cleavage of the Ge–Ge bond in GeH2(OH)-GeH3 (Ge cluster model) by HF in aqueous solution, 1 M etchant, 3 more waters treated explicitly, associative channel
functional: ωB97M-V/C-PCM//B3LYP-D4
remark: this method missed its lab check; no saddle was found, so a constrained structure stands in for it; in ωB97M-V/SMD it lies below a neighboring minimum, so is no barrier from that side
Gibbs energy of the second transition state relative to the separated reactants (Ge-Ge breaks, 25 °C): 152.7 kJ/mol